intermetallic LaAu₄AgGa₂ (R3̄m, rhombohedral), palladium substituting for silver, 1 in 4 by PBEsol -> density of states N(E) averaged over approximately EF ± 0.4 eV 0.375 states/eV per atom
alpha-MoO₃, iron substituting for molybdenum, 12.5% Fe by HISS -> theoretical largest energy gap near the Fermi level 3.131 eV, theoretical energy gap between occupied and unoccupied states 3.131 eV, net magnetic moment of the simulation cell (spin only) 2 μ_B, maximum local spin moment 1.870 μ_B [measured: undoped MoO3 (Pnma): optical gap 3.05 eV (approximate)]
CsMgAgSe₂ (cesium magnesium silver selenide) (C2/m, monoclinic), neutral selenium vacancy, 30-atom cell, from the pure elements by SevenNet-l3i5 (machine-learned potential) -> ΔEf 2.50 eV
intermetallic La₂Rh₂Zn, film with its surfaces parallel to the (001) planes, about 12 Å thick (on the ordered crystal's own axes) by HSE06 -> theoretical band gap 0.00 eV
Sc₆PtSe₅ (scandium platinum selenide) (C2/m, monoclinic), neutral selenium vacancy (site 1 of 3), 36-atom cell by r2SCAN -> density of states N(E) averaged over approximately EF ± 0.4 eV 0.504 states/eV per atom
MgLaAgSi₂ (magnesium lanthanum silver silicide) (I4̄m2, tetragonal), (100) surface plane, 6.4 Å film by PBEsol (remark: doubtful) -> density of states N(E) averaged over approximately EF ± 0.2 eV 0.623 states/eV per atom
Ta6IrRh (Pm-3) by PBEsol+DMFT -> maximum long-time d-shell magnetic moment in the paramagnetic phase 0.050 μ_B, largest instantaneous d-electron local moment 1.298 μ_B, quasiparticle mass enhancement 1.015
intermetallic Fe₄RuCo₄Ni (Pm, monoclinic) by BLYP -> density of states N(E) averaged over approximately EF ± 0.4 eV 0.940 states/eV per atom, spin polarization near the Fermi level -27.47 %, maximum local spin moment 2.775 μ_B